transition-state theory on r²SCAN+rVV10 run on methylated amorphous SiO2 with 2.8 Si-CH3/nm² and 1.4 OH/nm² (model of SiOCH), HfCl4 adsorbed on a full inhibitor layer of (dimethylamino)trimethylsilane (bound by SiMe3(NMe2) + H* → SiC3H9* + C2H7N; 0.7 per nm²), 1.45 nm² cell, gas at 10 Pa (remark: not checked against measurements; one patch of a glass that a learned potential made; the slab may have a lower form; with estimated vibrations) finished: lg θ_eq for molecular adsorption at 250 °C, with no reactions considered = -9.1